Calculated properties

Q: What does ωB97X-D3(BJ) give for gaseous Sb(tBu)Cl2⁻ (doublet, anion of: (tert-butyl)dichloroantimony)?
A: The Hirshfeld atomic charge of Sb is 0.17 e, the Hirshfeld charge q(tBu) is -0.30 e, the Hirshfeld net atomic charge on each chlorine is -0.43 e, the net Hirshfeld spin population at the Sb site is 0.79, the Hirshfeld spin density on the tert-butyl group is 0.07 and the Hirshfeld spin density on each chlorine atom is 0.07.